Simulation summary

Within r2SCAN+U, trigonal CoTiRuO<sub>6</sub> (P-31c) is found to have a density of electronic states at ε<sub>F</sub> of 0.29 per eV per atom.